monoclinic Sn5Si3Ge2 (space group Cm, #8) / optB88-vdW (remark: doubtful: it includes the strain energy of another functional's geometry) / energy relative to the composition-weighted average of SnGe and SnSi in their Cm forms 12.67 meV/atom